First-principles data

[GGA-PBEsol] GeRhSr₂ in P4/nmm: logarithmically averaged phonon energy ħω_log = 10.6 meV, λ_ep⟨(ħω)²⟩ = 31 meV²
[r2SCAN+rVV10] NiTa₄Te₄ in P4/mcc (remark: the magnetic order is undecided): max. atomic moment = 0.09 μB, spontaneous magnetization = 0.01 T, abs((N_↑ − N_↓)/(N_↑ + N_↓)) at E_F = 2 %, FM stabilisation energy against the most favourable competing order = 2 meV per magnetic atom
[r²SCAN] CuAlSn2P4 in I-4: average volume per atom = 22 Å3/atom
[r²SCAN] CsF₆HfNa in F-43m: ε_∞ = 2.02
[r²SCAN] NaGdNiH6 in F-43m: max. atomic moment = 6.92 μB, spontaneous magnetization = 0.00 T, abs((N_↑ − N_↓)/(N_↑ + N_↓)) at E_F = 0.0 %, FM stabilisation energy against the most favourable competing order = -60 meV per magnetic atom
[r²SCAN] Cd₃Th in Pm-3m: ρ_calc = 9.21 g/cc, energy above the lowest-energy combination of other phases = 93 meV/atom, atomisation energy per atom = 2.38 eV atom⁻¹, DOS at E_F = 0.85 per eV per atom
[r²SCAN] Al₂B₂Ru₃ in Cmmm: TDDFT reflectance at 58.4 nm = 26.5 %, TDDFT reflectance at 30.4 nm = 1.01 %, TDDFT absorption depth at 58.4 nm = 7.1 nm, TDDFT absorption depth at 30.4 nm = 22.7 nm
[r²SCAN] Br₂F₂NaSb in Cmm2: E_f = -1.8 eV atom⁻¹
[r²SCAN] Sc3As2Te in P-3m1: bulk resistivity at room temperature = 20 μΩ cm
[r2SCAN+rVV10] NiP₄Si₃ in I-42m: E_f = -0.3 eV atom⁻¹
[r²SCAN] Ba₂HfO₄ in I4/mmm: electron effective mass for density of states calculations = 0.56 m_e, minimum directional electron effective mass = 0.49 m_e, m*_e along the heaviest axis = 0.78 m_e, vertical energy gap from the conduction band edge to the next band up = 0.26 eV, m*_DOS,h = 4.96 m_e, effective hole mass m_h* along the direction of smallest mass = 0.94 m_e
[r²SCAN] Na3NbO4 in I-43m: ρ_calc = 3.55 g/cc, energy above the lowest-energy combination of other phases = 170 meV/atom, atomisation energy per atom = 4.90 eV atom⁻¹ [expt.: Na3NbO4 (monoclinic, C2/m): density 3.84 g/cm³]
[a learned potential, on a structure that the potential relaxed and DFT didn't] BKSe₂ in C2/m: MLIP-relaxed volume (no DFT relaxation) = 25.33 Å3/atom, MLIP formation energy (MLIP-relaxed structure, no DFT relaxation) = -0.717 eV atom⁻¹, ML-potential decomposition energy (negative if stable, structure relaxed by the potential and not by DFT) = 50 meV/atom
[r²SCAN] Cl₃LiMg in R3c: theoretical minimum direct energy gap = 6.16 eV
[r²SCAN] Be₂GaLiS₄ in I-4: ε_∞ = 4.92, lowest Γ-point optical vibrational wavenumber = 155 cm-1, highest zone-centre vibrational frequency including the LO shift = 599 cm-1, mean wavenumber of the polar vibrational modes = 304 cm-1
[GGA-PBE] Cu₂MgTe₂ in P-3m1: average volume per atom = 22 Å3/atom